Computed values

Crystal; Symmetry; Theory; Remark; Result
chalcopyrite CuGaS2; I-42d, tetragonal; the RPA on formation and cohesion (on PBEsol's orbitals); -; "RPA formation energy -0.72 eV per atom; RPA cohesive energy 3.53 eV per atom"
Pt2SnSi; Pmmn, orthorhombic; the RPA on formation and cohesion (on PBEsol's orbitals); from white Sn; RPA formation energy -0.60 eV per atom